Calculated properties

HSE06 predicts that Br on N's site in Ta3N5 (space group Cmcm) (on the 8f site with 3 Ta neighbours at a mean 2.01 Å) has a d_min(Br–Ta), q = +2 of 2.53 angstrom and a displacement of Br from the lattice site in charge state +2 of 1.09 angstrom.